compound	system	theory	remark	ΔEsw (switching barrier) [meV per formula unit]
La- and Cl-doped o-ZrO2 (Pca2₁), La on 3.12% of cation sites and Cl on 1.56% of anion sites	unstressed, a single quasi-random Zr31LaO63Cl supercell, uniform P reversal in which polar and spacer layers trade places	HSE06 on r2SCAN+rVV10 geometries	not checked against measurements; the band's highest image may be no saddle; may be too low, as this method's own top may lie elsewhere; another path to the same state is lower	25.8